{"compound": "OH-terminated α-quartz SiO2(0001) with 9.7 geminal OH groups per nm²", "system": "ordered monolayer of the silanetriol C8H20O3Si (O-H* + R-Si(OH)3 → O-Si(OH)2R* + H2O, R = octyl)", "method": "optB88-vdW on rev-vdW-DF2 geometries", "remark": "this kind of calculation missed its lab check; the silanes aren't cross-linked", "more stable of the coverages 3.25 and 4.87 by energy per molecule [molecules/nm²]": 4.87}
{"compound": "CpRh(COD)/HI/H2 thermal ALD process for Rh on Rh(111)", "system": "doses: 10 Pa for 2 s then 100 Pa for 10 s then 100 Pa for 10 s, with 5 s purges, cod: 1,5-cyclooctadiene", "method": "a mean-field microkinetic model on optB88-vdW//rev-vdW-DF2 (worse than guessing on published processes)", "remark": "this model missed its lab check; the model has no sink for the precursor's carbon, so any that stays limits growth; no sign that the precursor is stable", "upper edge of the ALD window within the scanned range of 50 to 400 °C [°C]": 400}
{"compound": "1L-NbOBr2 in the NbOI2-type phase", "system": "polar initial guess, then relaxed", "method": "r²SCAN+rVV10", "remark": "not checked against measurements", "valence band maximum relative to the vacuum above (at X) [eV]": -5.976, "CBM energy at the Y point referenced to the top-surface vacuum level [eV]": -4.880}
{"compound": "amorphous InGaO_x (In/Ga = 2/1)", "system": "In atom (neighbours O at 2.11, 2.13, 2.15, 2.17 and 2.26 Å; nearest metal In at 3.16 Å; 4.7 Å from the defect) at an O vacancy (charge +1; the missing O was bonded to 3 In and 1 Ga; nearest metals In at 1.9 Å, In at 2.1 Å, Ga at 2.2 Å, In at 2.7 Å and Ga at 3.3 Å)", "method": "HSE06 on r²SCAN geometries", "remark": "not checked against measurements; a learned potential made the glass; this method's Ga and In couplings were 30 to 70% too small in two measured radicals; the isotropic part lacks core polarization; this form is never the stable one in HSE06", "isotropic hyperfine parameter a for In-115 [MHz]": 38.7, "¹¹⁵In hyperfine coupling tensor principal component (smallest in magnitude) [MHz]": 37.4, "intermediate-magnitude principal value of the ¹¹⁵In hyperfine tensor [MHz]": 37.5, "largest-magnitude eigenvalue of the In-115 hyperfine matrix [MHz]": 41.3}
{"compound": "splitting of CH3CH* into CH3* and CH* on the CoSi2(111) surface with silicon as the outermost layer", "method": "harmonic transition-state theory on rev-vdW-DF2", "remark": "this method missed its lab check on barriers", "log10 of the forward rate coefficient in s⁻¹ at 200 °C": -8.1, "log10 of the forward rate coefficient in s⁻¹ at 300 °C": -4.3, "log10 of the forward rate coefficient in s⁻¹ at 400 °C": -1.7, "log10 of the reverse rate constant in s⁻¹ at 300 °C, per site at unit coverages": 0.6}
{"compound": "defect complex of an oxygen vacancy and an added hydrogen atom near the a-Al2O3/a-InGaZn4O7 heterointerface", "system": "6.4 angstroms inside the InGaZn4O7 (amorphous) from interface 1", "method": "r2SCAN meta-GGA", "remark": "one site in one model; the passivant doesn't stay bonded at the defect; includes a wider rearrangement of the stack; not checked against measurements", "binding energy relative to interstitial H 6.9 Å into amorphous InGaZn4O7, bound positive, Fermi level at the amorphous InGaZn4O7 conduction band edge [eV]": 0.12}
{"compound": "the reaction Ru(C2H5)Cp(CO)2(g) + CH3OH(g) → Ru(s) + 7/2 C2H4(g) + 3 CO(g)", "method": "CCSD(T) with measured sublimation enthalpies", "ΔH_rxn(298 K) [eV]": 2.78}
{"compound": "reaction Ta(N(CH3)2)3(NH2)* → Ta(HN(CH3)2)(N(CH3)2)2(NH)* on N-terminated ε-TaN(10-11)", "method": "rev-vdW-DF2", "d_TS(N-H), breaking bond [Å]": 1.35, "transition-state N–H distance for the bond being formed [Å]": 1.37, "modulus of the imaginary harmonic frequency of the transition structure on a rigid slab [cm⁻¹]": 1525, "total net Bader charge of the adsorbed species in the TS geometry [e]": -0.24, "zero-point energy contribution to the forward activation barrier [eV]": -0.16}
{"compound": "amorphous Al2O3 surface with OH at an areal density of 7.2 nm⁻²", "system": "C atom (bonded to 3 F and C; one of 2 alike) of intact adsorbed hexafluoroacetylacetone (enol), θ = 0.90 nm⁻²", "method": "r²SCAN+rVV10", "remark": "one small patch, and a learned potential made the glass; the surface is metastable, as it has a lower form", "d_min(C–F) [Å]": 1.33, "maximum C–F bond length [Å]": 1.35, "bonded C–C distance [Å]": 1.54, "height relative to the topmost heavy atom of the surface before adsorption [Å]": 2.3}
{"compound": "the reactant complex of the gas-phase protolysis NbI5 + CH3OH → Nb(CH3O)I4 + HI", "system": "singlet", "method": "PBE0-D3(BJ)//ωB97X-D3(BJ)", "remark": "not checked against measurements", "298 K enthalpy referenced to the isolated reactants [kJ/mol]": -62.2}
{"compound": "Al3Nb", "space_group": "I4/mmm, #139", "system": "D0_22 structure, 0.2 at.% excess Al", "method": "RPBE + dilute-defect thermodynamics", "remark": "the same calculation in r2SCAN missed its lab check on diffusion in compounds", "total effective activation energy (vacancy formation plus migration) for diffusion perpendicular to the c axis by Al vacancies at 300 °C [eV]": 3.19, "apparent basal-plane diffusion activation energy at 300 °C, Al antisite–vacancy complex mechanism, formation plus migration [eV]": 4.69, "apparent basal-plane diffusion activation energy at 300 °C, Nb antisite–vacancy complex mechanism, formation plus migration [eV]": 7.05, "effective activation energy for Al interstitial-mediated diffusion in the basal plane at 300 °C (formation + migration) [eV]": 4.13}
{"compound": "adsorbate-free Si(001)-(2×1)", "system": "reaction Si3H8(g) → SiH(SiH3)2* + H* (dissociative adsorption) at the two atoms of one dimer (bare Ge and bare Ge), lateral cell area of 2.36 nm²", "method": "HSE06-D3(BJ)//r²SCAN+rVV10", "remark": "r2SCAN+rVV10 missed its lab check on barriers", "activation barrier relative to the adsorbed state [eV]": 0.55, "E_TS − E(separated reactants) [eV]": -0.49, "E_a,rev [eV]": 1.99, "overall energy barrier (largest rise from any state to a later one) [eV]": 0.55}
{"compound": "w-ZnO:Sr with Sr at 4.17% of cation sites", "system": "zero pressure, single Zn46Sr2O48 SQS realization, uniform (no nucleation or domain walls) switching through the layered hexagonal structure", "method": "r²SCAN+rVV10", "mean anion displacement relative to the cations [Å]": 1.245, "effective charge of an anion over its travel [e]": -2.00}
{"compound": "parallel bilayer of BN in Ab Ab stacking", "system": "sites labeled bottom to top, uppercase for anions and lowercase for cations", "method": "r²SCAN+rVV10", "remark": "not checked against measurements", "energy relative to Ab Bc stacking [meV per unit cell]": 28.33, "interlayer spacing d (between the facing atomic planes) [Å]": 3.578}
{"compound": "cleavage of hydrogen from surface-bound CH3CHCH, with CH2CHCH and H both staying adsorbed, on NiSi2(111) terminated by silicon", "method": "harmonic transition-state theory on rev-vdW-DF2", "remark": "this method missed its lab check on barriers", "log10 of the forward rate coefficient in s⁻¹ at 200 °C": 1.7, "log10 of the forward rate coefficient in s⁻¹ at 300 °C": 3.5, "log10 of the forward rate coefficient in s⁻¹ at 400 °C": 4.7, "log10 of the reverse rate constant in s⁻¹ at 300 °C, per site at unit coverages": 4.6}
{"compound": "(40-41) twin plane in WC-type WC", "method": "r2SCAN meta-GGA", "remark": "a lower structure may exist", "shortest distance between two carbon atoms [Å]": 1.43, "smallest C-W interatomic separation [Å]": 2.03, "shortest distance between two tungsten atoms [Å]": 2.54}